compound; symmetry; case; method; electronic DOS in a window of about ±0.4 eV centered on the Fermi energy [states/eV per atom]
Ba7In3O2; P2/m, #10; La at the Ba position (site 3 of 4), 1 in 14; HSE06; 0.411